trigonal ZrSn<sub>3</sub>Se<sub>8</sub> (No. 164) (-0.75% biaxial strain parallel to (0001)) was studied in PBE0@PBE, where its theoretical min. direct gap equals 2.086 eV.